DFT results

According to PBEsol+DMFT, the (110) surface of IrCo2Al in P4/mmm (5.5 Å film) has a largest long-lived d-shell local moment in the paramagnetic state of 0.645 μ_B, a maximum instantaneous local moment of a d shell of 1.561 μ_B and a mass enhancement m*/m of 1.715.
According to r2SCAN+D3(BJ), the (110) face of CaNbRh2 in P4/mmm, No. 123 (t_film = 11.1 Å) has an electronic DOS in a window of about ±0.2 eV centered on the Fermi energy of 0.674 states/eV per atom.